| Formula | Space group | System | Method | Remark | Result |
|---|---|---|---|---|---|
| ScTaTiFe3 | I4/mmm | - | DFT-PBEsol | - | N(E) within ~0.4 eV of E_F 0.595 states/eV per atom; polycrystalline shear modulus in the Voigt-Reuss-Hill approximation 92.32 GPa; aggregate Young's modulus Y (VRH) 238.5 GPa; highest zone-center phonon frequency of the computed cell 326.8 cm-1; mixing enthalpy with respect to P4/mmm ScTi2Fe3 and P4/mmm ScTa2Fe3 -31.29 meV/atom; ν_VRH 0.292 |
| Sc4HfTiIn6 | I4/mmm | +0.75% biaxial strain in the (001) plane | DFT-PBEsol | doubtful: two programs disagree under PBEsol | N(E) within ~0.4 eV of E_F 0.777 states/eV per atom |
| TaNbRu | Fmm2 | - | DFT (LDA) | - | N(E) within ~0.4 eV of E_F 0.882 states/eV per atom |
| Sr6AlFeO2 | Fm-3m | - | PBEsol+SOC | - | N(E) within ~0.4 eV of E_F 0.967 states/eV per atom; maximum local spin moment 2.732 μB; maximum absolute site-resolved orbital moment m_orb 0.185 μB |
| Sr2Mg2Au2Si3Ge | C2 | - | HSE12+SOC | - | N(E) within ~0.4 eV of E_F 0.187 states/eV per atom; mixing enthalpy with respect to I-4m2 SrMgAuSi2 and I-4m2 SrMgAuGe2 -0.741 meV/atom |
| ordered SrSnAs0.5P0.5 | Pm | - | DFT-HSE06 | - | N(E) within ~0.4 eV of E_F 0.333 states/eV per atom |
| TiPd3Zn2 | P4/mmm | - | DFT-HSE06 | - | N(E) within ~0.4 eV of E_F 0.295 states/eV per atom; spin polarization ratio near the Fermi energy 20.16 %; maximum local spin moment 0.781 μB |
| HfV2PtS8 | C2/m | - | vdW-DF-cx | - | N(E) within ~0.4 eV of E_F 0.452 states/eV per atom; spin polarization ratio near the Fermi energy 50.17 %; maximum local spin moment 0.953 μB |
| Ti3C2Ge | P63/mmc | +1.6% biaxial strain parallel to (0001), zero out-of-plane strain | DFT-r2SCAN | - | N(E) within ~0.4 eV of E_F 0.323 states/eV per atom; total energy per atom referenced to zero strain 8.938 meV/atom; average of the two in-plane principal stresses (tension taken as positive) 7.077 GPa |
| Nb3Fe3Ni3InGa2 | Imm2 | - | DFT-PBEsol | - | N(E) within ~0.4 eV of E_F 0.717 states/eV per atom; spin polarization ratio near the Fermi energy -2.17 %; polycrystalline shear modulus in the Voigt-Reuss-Hill approximation 61.23 GPa; aggregate Young's modulus Y (VRH) 166.2 GPa; highest zone-center phonon frequency of the computed cell 245.7 cm-1; maximum local spin moment 1.208 μB |
| Ti3NbPd2 | P4/mmm | - | TPSS | - | N(E) within ~0.4 eV of E_F 1.278 states/eV per atom |
| Cd2TaAlB8 | P6/mmm | - | AM05 | - | N(E) within ~0.4 eV of E_F 0.180 states/eV per atom |
| W2TiMoSe8 | Pmm2 | - | r2SCAN+rVV10 | - | N(E) within ~0.4 eV of E_F 0.293 states/eV per atom |
| ScTi | P-6m2 | 1/1 SL | DFT-HSE06 | - | N(E) within ~0.4 eV of E_F 0.871 states/eV per atom |
| LiNi2P2 | Fmmm | - | DFT-HSE06 | - | N(E) within ~0.4 eV of E_F 0.357 states/eV per atom |
| Mg3Pd6Ag2Au | C2/m | +1.6% biaxial strain parallel to (001), zero out-of-plane strain | optB88-vdW | - | N(E) within ~0.4 eV of E_F 0.380 states/eV per atom |
| TaIrRhAl | R3m | - | HISS | - | N(E) within ~0.4 eV of E_F 0.598 states/eV per atom |
| PbTe2 | I4/mcm | - | r2SCAN+SOC | - | N(E) within ~0.4 eV of E_F 0.153 states/eV per atom |
| CoGa2 | P4/mmm | - | WC | - | N(E) within ~0.4 eV of E_F 0.529 states/eV per atom |
| Ba2In3Si | Amm2 | - | DFT-r2SCAN | - | N(E) within ~0.4 eV of E_F 0.556 states/eV per atom; highest zone-center phonon frequency of the computed cell 241.6 cm-1 |
| V2TiReS8 | Pmm2 | - | rVV10 | - | N(E) within ~0.4 eV of E_F 0.287 states/eV per atom; spin polarization ratio near the Fermi energy 34.26 %; polycrystalline shear modulus in the Voigt-Reuss-Hill approximation 28.57 GPa; aggregate Young's modulus Y (VRH) 72.74 GPa; maximum local spin moment 0.797 μB; ν_VRH 0.273 |
| YPdCdGe2 | F222 | - | optPBE-vdW | - | N(E) within ~0.4 eV of E_F 0.291 states/eV per atom |
| FeN | I4/mmm | - | DFT-r2SCAN | - | N(E) within ~0.4 eV of E_F 0.752 states/eV per atom; highest zone-center phonon frequency of the computed cell 507.2 cm-1; maximum local spin moment 3.233 μB |
| ordered CeMnSi0.25Ge0.75 | I4mm | under 10 GPa | DFT-r2SCAN | doubtful: two programs disagree under PBEsol | N(E) within ~0.4 eV of E_F 1.507 states/eV per atom |